DFT results

Within DFT (PBE), the (001) surface plane of ordered CuGa₀.₅Al₀.₅O₂ (space group Pnnm) (7.3 Å thick layer) (remark: doubtful: it includes the strain energy of another functional's geometry) is found to have a surface energy of 1.1 J/m2.

The (11-20) surface of Ga2AsSb (space group P3m1) (6.2 Å film) was studied in DFT (r2SCAN), where its surface energy equals 0.5 J/m2.

The (100) surface plane of Ti₆CN₅ (space group C2/m) (9.0 Å thick layer) was studied in SevenNet-0 (machine-learned potential), where its surface energy equals 2.7 J/m2.

The (110) surface plane of zinc blende CdTe (18.4 Å thick layer) was studied in DFT (r2SCAN) (remark: doubtful: it includes the strain energy of another functional's geometry), where its surface energy equals 0.3 J/m2.